BiSb in #12 was studied in r2SCAN+D4, where its ΔH_f equals 0.04 eV per atom.
Cu2RuO4 in #10 was studied in DFT (r2SCAN), where its cell volume per atom equals 10.7 Å³/atom.
Ag2PbCdTe4 in #82 was studied in r2SCAN+rVV10, where its K_0 equals 42 GPa.
Within DFT (r2SCAN), the (11-2) Ni2Pd13 surface in #2 is found to have an E_vac − E_F of 5.06 eV.
In2GeTe in #115 (non-spin-polarized) was studied in r2SCAN+rVV10, where its theoretical min. direct gap equals 0.23 eV.
Ag2ScCl7 in P-1 was studied in r2SCAN+rVV10, where its cell volume per atom equals 24.2 Å³/atom.
Within r2SCAN+rVV10, HgSnBi2 in #166 is found to have a magnetic moment per atom of 0.00 μB per atom.
Within r2SCAN+rVV10, V2MoSe6 in #12 is found to have a cell volume per atom of 20.1 Å³/atom.